{"compound": "ZnHfBi", "space_group": "P4/nmm", "method": "DFT-PBEsol", "elastic constant C33 [GPa]": 136.0, "elastic constant C44 [GPa]": 39.17, "Poisson's ratio (Hill average)": 0.286, "longitudinal speed of sound in a polycrystal [km/s]": 3.339, "transverse speed of sound in a polycrystal [km/s]": 1.829, "elastic Debye temperature [K]": 217.7}
{"compound": "In6As5N", "space_group": "P31m, no. 157", "system": "under biaxial strain of +0.5% in the (10-10) plane", "method": "DFT-r2SCAN", "lowest optical phonon at the zone centre (negative if imaginary) [cm⁻¹]": 46.68}
{"compound": "cubic GaN", "system": "under biaxial strain of +2% in the (110) plane", "method": "DFT-PBEsol", "energy relative to the unstrained cell [meV/atom]": 10.40, "mean in-plane stress, positive in tension [GPa]": 7.746}
{"compound": "Na2PtSe2", "space_group": "Cmc2_1, no. 36", "system": "+2.4% strain along [010], no Poisson relaxation", "method": "PET-MAD-S 1.6 (machine-learned potential)", "lowest optical phonon at the zone centre (negative if imaginary) [cm⁻¹]": 18.94}
{"compound": "IrSnTe", "space_group": "P2_1/c, no. 14", "method": "DFT-r2SCAN", "lattice constant a [Å]": 6.701, "lattice constant b [Å]": 6.607, "lattice constant c [Å]": 6.751, "density [g/cm³]": 10.70, "mean distance to the nearest neighbour [Å]": 2.639, "β of the conventional cell [°]": 114.4}
{"compound": "Ca2HgNAs", "space_group": "P4/mmm, no. 123", "system": "with the lattice vectors of Ca2HgNSb", "method": "DFT-HSE06", "calculated band gap [eV]": 0.00}
{"compound": "ScIr2In", "space_group": "P4/mmm, no. 123", "method": "DFT (LDA)", "energy of formation [eV/atom]": -0.69}
{"compound": "Zr4Si2CN", "space_group": "P-3m1, no. 164", "method": "DFT-HSE06", "remark": "without LO-TO splitting", "top optical phonon [cm-1]": 581}
{"compound": "HfTa3C2N2", "space_group": "P3m1", "method": "MACE-MPA-0 (machine-learned potential)", "bulk modulus [GPa]": 287}
{"compound": "BiSbOS2", "space_group": "P4/nmm, no. 129", "system": "under biaxial strain of -1.5% in the (001) plane", "method": "r²SCAN+D3(BJ)", "lattice constant a [Å]": 3.832, "lattice constant c [Å]": 13.85, "density [g/cm³]": 6.708, "mean distance to the nearest neighbour [Å]": 2.428, "shortest distance from O to its first shell of neighbours [Å]": 2.310, "longest distance from O to its first shell of neighbours [Å]": 2.310}
{"compound": "La4In3Ga", "space_group": "R-3m", "method": "r²SCAN+SOC", "energy of formation [eV/atom]": -0.64}
{"compound": "AgHg2BSe4", "space_group": "I-4, no. 82", "system": "under biaxial strain of +0.8% in the (001) plane", "method": "optPBE-vdW", "energy relative to the unstrained cell [meV/atom]": 0.415, "mean in-plane stress, positive in tension [GPa]": 0.347}
{"compound": "HfMo4Se10", "space_group": "P-3m1, no. 164", "system": "with the lattice vectors of HfSn4Se10", "method": "r²SCAN+rVV10", "remark": "doubtful: two programs disagree under rVV10", "density of states within about 0.4 eV of the Fermi level [states/eV per atom]": 0.511, "spin polarisation near the Fermi level [%]": 90.97, "largest spin moment on one atom [μB]": 1.969}
{"compound": "CuBiW2O8", "space_group": "P1", "system": "-1% biaxial strain in the (001) plane", "method": "DFT-r2SCAN", "energy relative to the unstrained cell [meV/atom]": 1.587, "mean in-plane stress, positive in tension [GPa]": -1.909}
{"compound": "Rb4SSe", "space_group": "P4/mmm, no. 123", "method": "DFT-r2SCAN", "remark": "without LO-TO splitting", "top optical phonon [cm-1]": 159}
{"compound": "BaZn2AlSn", "space_group": "Fmm2, no. 42", "method": "DFT (LDA)", "density of states within about 0.4 eV of the Fermi level [states/eV per atom]": 0.352}
{"compound": "MgCdSn2P4", "space_group": "I-4, no. 82", "method": "DFT-PBEsol", "volume [Å³/atom]": 24.9}
{"compound": "half-Heusler LiMgN", "method": "PET-OMAD-S (machine-learned potential)", "remark": "without LO-TO splitting", "top optical phonon [cm-1]": 493}
{"compound": "Pd5Hg", "space_group": "C2/m, no. 12", "method": "rev-vdW-DF2", "density of states within about 0.4 eV of the Fermi level [states/eV per atom]": 1.291}
{"compound": "LaAuSn", "space_group": "P6_3mc, no. 186", "system": "under biaxial strain of +1% in the (0001) plane", "method": "DFT-r2SCAN", "remark": "doubtful: the average over energy may be far from the value at the Fermi level itself, and can even change the other way", "density of states within about 0.2 eV of the Fermi level [states/eV per atom]": 0.219}
{"compound": "LaInSe3", "space_group": "P2_1/m, no. 11", "method": "DFT-r2SCAN", "static permittivity": 20.7}
{"compound": "LiHfSe2", "space_group": "P-3m1", "method": "rev-vdW-DF2", "volume [Å³/atom]": 19.8}
{"compound": "MoP2", "space_group": "Cmc2_1, no. 36", "method": "DFT (LDA)", "volume [Å³/atom]": 14.3}
{"compound": "ZrVSe2Te2", "space_group": "P3m1", "method": "r²SCAN+rVV10", "density [g/cm³]": 5.935, "mean distance to the nearest neighbour [Å]": 2.670, "lattice constant a [Å]": 3.741, "lattice constant c [Å]": 12.82, "mean distance from the V site to its 6 nearest neighbours [Å]": 2.648}
{"compound": "ZnS", "space_group": "P42/mnm", "method": "AM05", "energy of formation [eV/atom]": -0.68, "expt.": "ZnS (zinc blende, F-43m): formation enthalpy = -49.2 kcal/mol (298 K)"}
{"compound": "BaIrNiCu", "space_group": "R3m", "method": "MACE-MPA-0 (machine-learned potential)", "remark": "without LO-TO splitting", "top optical phonon [cm-1]": 227}
{"compound": "La2Rh2Ag", "space_group": "P2/m, no. 10", "method": "PET-OMat-S (machine-learned potential)", "highest zone-centre vibration of the computed cell [cm⁻¹]": 155.2}
{"compound": "LiLuTe2", "space_group": "R-3m, no. 166", "method": "B3PW91", "calculated smallest direct gap [eV]": 3.538}
{"compound": "Tl3TeBr", "space_group": "C2/m, no. 12", "method": "HLE17", "calculated band gap [eV]": 1.29}
{"compound": "SrAl2S4", "space_group": "I422", "method": "DFT-r2SCAN", "volume [Å³/atom]": 23.6}
{"compound": "MgTiNi2", "space_group": "Fm-3m, no. 225", "system": "with the lattice vectors of MgZrNi2", "method": "r²SCAN-L", "net moment [μB/atom]": 0.01}
{"compound": "As2SSe2", "space_group": "R-3m, no. 166", "system": "under biaxial strain of +3% in the (0001) plane", "method": "vdW-DF-cx", "lowest optical phonon at the zone centre (negative if imaginary) [cm⁻¹]": 37.74}